First-principles data

| formula | space group | system | method | remark | result |
|---|---|---|---|---|---|
| TaN | P-6m2, no. 187 | vacancy-mediated migration of Pt, substitutional on the N site, paired with V_N | PBEsol on r²SCAN geometries | not checked against measurements; an upper bound; activation energies built on it missed their lab check | migration barrier within the (001) plane 4.09 eV; upper limit on the migration energy for diffusion in all three dimensions 4.45 eV; E_saddle,max (solute hops) − E_min (solute–vacancy pair) 1.29 eV |
| hydroxylated α-Al2O3(0001) slab carrying 15.3 bridging OH groups per square nanometer of surface | - | C atom (in C4FeO4; bonded to O and Fe; C-O 1.15 Å, C-Fe 1.79 Å; one of 2 alike) of the adsorbed product of the step Fe(CO)5 → Fe(CO)4* + CO, coverage = 0.73/nm2 | r²SCAN ΔSCF on r²SCAN+rVV10 geometries | not checked against measurements; the product may have lower forms; less sure, as electrons probably drifted into a level that the hole pulls down | core-level C 1s binding-energy shift (relative to C bonded to O and Fe in gaseous Fe(CO)5, a mean over 5 such atoms) -2.18 eV; final-state (screening) part of the C 1s shift (relative to C bonded to O and Fe in gaseous Fe(CO)5, a mean over 5 such atoms) -0.93 eV |
| Si3N4/GaN structure with polar interfaces | - | N atom (bonded to 1 H at 1.02 Å and 2 Si at 1.71 to 1.75 Å; 3.2 Å from the defect's centre; 2.2 Å into the amorphous Si3N4 from the interface at the N face (000-1) of GaN) at an N vacancy (charge +3; 5.3 Å into the amorphous Si3N4 from the interface at the N face (000-1) of GaN) in a stack | DFT-HSE06 | one small model of the interface; includes a wider rearrangement of the stack | IAO atomic charge of nitrogen in the electronic ground state -1.00 e |
| reaction SiN(CH3)2* → N(CH3)2* + Si* on Ru/Si-terminated CsCl-type RuSi(110) precovered with 6.2 C per nm² | - | surface cell area 0.97 nm² | harmonic transition-state theory on optB88-vdW//rev-vdW-DF2 | the same calculation in rev-vdW-DF2 missed its lab check on clean surfaces' barriers; the surface itself rearranges; the layer rearranges into a higher form than its reference, and a lower one may exist; an adsorbed state may be short-lived; the saddle has no imaginary mode on a rigid slab; may include a further rebuilding of the surface; the barrier may be too low, as DFT didn't follow the whole path; the saddle is mainly another motion than the bond's breaking | log10 kf(200 °C) in s⁻¹ 4.8; log10 kf(300 °C) in s⁻¹ 6.1; log10 kf(400 °C) in s⁻¹ 7.1 |
| Pca2₁ Hf0.75Zr0.25O2 with 12.5% Y on cation sites, compensated by vacancies on 3.12% of O sites | - | stress-free, one Hf21Zr7Y4O62 SQS, monodomain, 1 = long axis, 3 = polarization direction with fluorite as the nonpolar reference | DFT-PBEsol | not checked against measurements | elastic stiffness constant C11 328 GPa; elastic stiffness constant C22 369 GPa; elastic stiffness constant C33 373 GPa; elastic stiffness constant C23 130 GPa; elastic stiffness constant C13 114 GPa; elastic stiffness constant C12 142 GPa |
| a bilayer of BiTeI (Te-Bi-I from the bottom) midway between AbC AbC and AbC BcA stacking | - | sites lettered from the bottom, anions in capitals | rev-vdW-DF2 | not checked against measurements | potential step (top vacuum minus bottom vacuum) -773.0 mV |
| Ta substituting for Si at the coincidence interface of Si-terminated CoSi2(111) with Ta-terminated WC-type TaN(0001) | - | solute coverage 1 atom per 0.86 nm², 7:12 coincidence cell, 10.9° rotation, TaN strained -2.2% and -2.2% | DFT-r2SCAN | this method missed its lab check; an idealized interface, with no sites tried inside the TaN; the conductor would break within itself first | Δ(2γ_int) per solute atom in the Rice-Wang model, solute on the CoSi2 fracture surface (negative = embrittling) 0.16 eV; solute effect on work of separation, ΔW_sep per unit area, solute on the CoSi2 cleavage surface 0.03 J/m2 |
| polar o-Hf0.5Zr0.5O2 co-doped on the cation sublattice with Sr (6.25%) and W (6.25%) | - | σ = 0, single SQS configuration, Hf14Zr14Sr2W2O64 | r²SCAN+rVV10 | not checked against measurements | a-axis length 5.266 angstrom; lattice constant b 5.071 angstrom; c lattice parameter 5.094 angstrom |